Simulation summary

According to r2SCAN, hexagonal Ga2SeS (P-6m2) (remark: doubtful: it includes the strain energy of another functional's geometry) has a ΔEf of -0.73 eV per atom.
According to SevenNet-l3i5 (machine-learned potential), tetragonal Al2NiTa (I4/mmm) has a ΔEf of -0.20 eV per atom.
According to PET-OMAD-S (machine-learned potential), orthorhombic SnZn6Ge (Pmm2) has a ΔEf of 0.13 eV per atom.
At the r2SCAN level, orthorhombic MnCd3S4 (Pmm2) shows a ΔEf of -0.90 eV per atom.
At the PBEsol level, rhombohedral Co7Mo4Nb2 (R3m) shows a ΔEf of -0.13 eV per atom.
According to PET-OMat-S (machine-learned potential), orthorhombic SnAl2Zr (Pmm2) has a ΔEf of -0.18 eV per atom.
At the PET-OMat-S (machine-learned potential) level, monoclinic NiCoRu2Si8 (P2/m) shows a ΔEf of -0.35 eV per atom.
At the PBEsol level, hexagonal GaInSc2O6 (P-6m2) shows a ΔEf of -2.63 eV per atom.
At the WC level, In2GeSiO7 (Cm) shows a ΔEf of -2.05 eV per atom.
At the PBE level, rhombohedral Ni7Co2Y3 (R-3m) shows a ΔEf of -0.34 eV per atom.
At the PBEsol level, rhombohedral InBGaAl2N5 (R3m) shows a ΔEf of -0.65 eV per atom.
At the PBEsol level, CuPt-ordered Ga2PAs (R3m) shows a ΔEf of -0.35 eV per atom.
At the MACE-MPA-0 (machine-learned potential) level, hexagonal Pd4GeGa (P-6m2) shows a ΔEf of -0.51 eV per atom.
According to LAK, NiPtS2 (P-3m1) (remark: doubtful: it includes the strain energy of another functional's geometry) has a ΔEf of -0.09 eV per atom.
According to PET-OMat-S (machine-learned potential), orthorhombic Ta4Si3Ge (Pmmm) has a ΔEf of -0.17 eV per atom.
According to PBEsol, orthorhombic Ni3Au (Pmmm) has a ΔEf of 0.09 eV per atom.
According to MACE-MPA-0 (machine-learned potential), Ba3TaZr2O9 (P4/mmm) has a ΔEf of -3.26 eV per atom.
At the LDA level, tetragonal Ga3As2Bi (I-4m2) shows a ΔEf of -0.16 eV per atom.
According to PBE, TbFeB4 (Pbam) has a ΔEf of -0.60 eV per atom.
At the LDA level, FeCo2Ni (P2/m) (remark: doubtful: it includes the strain energy of another functional's geometry) shows a ΔEf of 0.01 eV per atom.
According to MS2, rhombohedral AgNaClBr (R3m) (remark: doubtful: it includes the strain energy of another functional's geometry) has a ΔEf of -1.07 eV per atom.
Experiment gives ZnMg (phase not stated) a formation enthalpy of -4 kcal/mol (298 K). At the PET-OMAD-S (machine-learned potential) level, hexagonal ZnMg (P63/mmc) shows a ΔEf of -0.08 eV per atom.
At the PET-OMat-S (machine-learned potential) level, rhombohedral InGa6N7 (R-3m) shows a ΔEf of 0.03 eV per atom.
At the vdW-DF-cx level, hexagonal ZrLa2N2S2 (P-6m2) (remark: doubtful: it includes the strain energy of another functional's geometry) shows a ΔEf of -1.66 eV per atom.